Q: What does WC give for C4Nb2TaTi (P2/m, monoclinic) (+4.5% axial strain in the [100] direction)?
A: The electronic density of states near the Fermi level (within about 0.2 eV) is 0.356 states/eV per atom.

Task: estimate the GGA-PBEsol result for Fe2O6SrTi (R32, rhombohedral).
Answer: ΔHf -2.04 eV/atom

Task: estimate the r²SCAN result for ordered Hf0.2Ti0.8N (I4/m, tetragonal) (-4.5% (100) biaxial strain, out-of-plane dimension fixed).
Answer: average nearest-neighbor distance 2.038 angstrom, distance from nitrogen to the closest atom in its first coordination shell 2.017 angstrom and longest N–neighbour distance in the first coordination sphere 2.171 angstrom

Task: estimate the MACE-MPA-0 (machine-learned potential) result for Fe2Ni9Pt (P4/mmm, tetragonal) ((100) biaxial strain, ε = +1.5%).
Answer: volume per atom 11.7 Å3/atom

Q: What does GGA-PBEsol give for CN4Ta2Zr3 (Amm2, orthorhombic)?
A: The electronic density of states near the Fermi level (within about 0.2 eV) is 0.457 states/eV per atom.

Task: estimate the vdW-DF result for C2HfTa (P-4m2, tetragonal) (remark: without LO-TO splitting).
Answer: highest Γ-point phonon frequency 713 cm^-1

Q: What does GGA-PBE give for Fe2LuSi2 (I4/mmm, tetragonal)?
A: The volume per atom is 14.6 Å3/atom.

Task: estimate the GGA-PBEsol result for CoFe7Ni6 (P4/mmm, tetragonal) (+2.4% [001] uniaxial strain, lateral dimensions fixed).
Answer: total magnetic moment per atom 1.61 μ_B/atom

Q: What does LDA give for AlGaLu2O6 (R3, rhombohedral)?
A: The ΔHf is -3.38 eV/atom.

Task: estimate the r²SCAN result for zinc-blende ZnS (F-43m, cubic) (-1.6% axial strain in the [110] direction).
Answer: total energy per atom referenced to zero strain 1.719 meV per atom and uniaxial tensile stress (negative in compression) -1.637 GPa

Task: estimate the PBE+D3(BJ) result for potassium tetrafluorocuprate(II) (K2CuF4) (P2_1/c, monoclinic) (remark: doubtful).
Answer: harmonic average of the effective mass of holes over crystal directions 6.293 m_0

Q: What does LDA give for MoS2Se2Sn (P-6m2, hexagonal)?
A: The lowest optical-branch frequency at the BZ center (negative for an imaginary mode) is 35.12 cm^-1.

Q: What does HSE06 give for Li3NbSTe3 (R3m, rhombohedral)?
A: The calculated energy band gap is 2.16 eV.

Q: What does GFN1-xTB (tight binding) give for CSi5 (Imm2)?
A: The compression modulus is 113 GPa.

Measurements on SiO2 (P3221) find an electronic permittivity of 2.4 (α-quartz), a refractive index of 1.5 (quartz, at 2000 nm) and a size of the birefringence of 0.009 (quartz, amethyst quartz).
Q: What does GGA-PBEsol give for quartz (silica) (P3_221, trigonal)?
A: The lowest optical-branch frequency at the BZ center (negative for an imaginary mode) is 121.5 cm^-1, the mean clamped-ion dielectric constant is 2.482, the mean long-wavelength refractive index is 1.575 and the signed birefringence (nε − nω) is 0.010.

Task: estimate the GGA-PBE result for Cr3CuN (Pm-3m, cubic) (remark: doubtful: a missing or small moment may come from starting with too little spin, or none).
Answer: ΔHf -0.07 eV/atom

Task: estimate the LDA result for graphite (carbon) (P6_3/mmc, hexagonal) (+3% (0001) biaxial strain, out-of-plane dimension fixed) (remark: doubtful).
Answer: lowest optical-branch frequency at the BZ center (negative for an imaginary mode) 37.51 cm^-1

Task: estimate the TASK result for GeSi5 (P3m1, trigonal) (+1% axial strain in the [0001] direction).
Answer: calculated energy band gap 1.00 eV

Task: estimate the GGA-PBE result for Na4O4Ta (I4/m, tetragonal).
Answer: volume per atom 15.7 Å3/atom

Q: What does GGA-PBEsol give for Al4TiW (Amm2, orthorhombic)?
A: The electronic density of states near the Fermi level (within about 0.2 eV) is 0.600 states/eV per atom.

Task: estimate the GGA-PBEsol result for InSbSeTe2 (Cm, monoclinic) (constrained to the BiSbSeTe2 lattice).
Answer: calculated energy band gap 0.16 eV

Q: What does GGA-PBEsol give for magnesium silicide (Mg2Si) (Fm-3m, cubic)?
A: The lowest optical-branch frequency at the BZ center (negative for an imaginary mode) is 256.8 cm^-1.

Task: estimate the r²SCAN result for γ′-CFe4 (spin-paired calculation).
Answer: electronic density of states near the Fermi level (within about 0.4 eV) 1.994 states/eV per atom

As measured, MnNi3 (Pm-3m) has an ordered moment of 3.2 μB (for Mn, ordered alloy).
Task: estimate the r2SCAN+rVV10 result for L12 MnNi3 (Pm-3m).
Answer: electronic density of states near the Fermi level (within about 0.2 eV) 0.484 states/eV per atom, Fermi velocity averaged over the Fermi surface 4.189 10⁵ m/s, spin polarization near the Fermi level -34.20 % and highest spin moment of any atom 3.637 μ_B